With r2SCAN+rVV10, we obtain for the (101) monoclinic La$_{3}$Zn$_{3}$As$_{3}$N$_{2}$ surface in #11 a γ$_{surf}$ of 0.65 J m⁻².